Simulation summary

With MS2, we obtain for monoclinic titanium vanadium silicide (TiVSi4) (P2/c) a N(E) within ~0.4 eV of E_F of 0.350 states/eV per atom.
With GGA-PBEsol, we obtain for NbCrGe (P-62m) a lattice constant a of 6.689 Å, a c lattice constant of 3.324 Å, a crystal density of 8.413 g/cm3, an average distance from each atom to its closest neighbor of 2.499 Å and a separation of the closest pair of atoms of 2.389 Å.